DFT results

We ran harmonic transition-state theory on optB88-vdW//rev-vdW-DF2 on CH$_{3}$OH* dissociation to CH$_{2}$OH* + H* on F/Mo(110) with 10.7 F atoms/nm² (1.12 nm² cell) (remark: the same calculation in rev-vdW-DF2 missed its lab check on clean surfaces' barriers; the layer rearranges into a lower form than its reference; the layer has a lower arrangement that the search missed; the barrier may be too high, as the path starts above the reactants' lowest state; counts from the reactant's rearranged layer; the top may be too high, as its layer is in a higher form than the reactant's) and found that its log10(k$_{1}$/s⁻¹), forward step, T = 200 °C is 0.8, its log10(k$_{1}$/s⁻¹), forward step, T = 300 °C is 2.9 and its log10(k$_{1}$/s⁻¹), forward step, T = 400 °C is 4.4.
We ran harmonic transition-state theory on rev-vdW-DF2 on the reaction CH3OH* → CH3* + OH* on Ru(0001) precovered with 1.9 (EtCp) per nm² (1.59 nm² cell) (remark: this method missed its lab check on clean surfaces' barriers; a structure isn't fully relaxed) and found that its log10(k$_{1}$/s⁻¹), forward step, T = 200 °C is -1.2, its log10(k$_{1}$/s⁻¹), forward step, T = 300 °C is 1.4, its log10(k$_{1}$/s⁻¹), forward step, T = 400 °C is 3.2, its log10 of the reverse reaction rate per site in s⁻¹ at unit coverages and 300 °C is -5.6 and its log10 of the probability of reaction per impinging gas molecule at 300 °C, provided the layer does not block it is -9.5.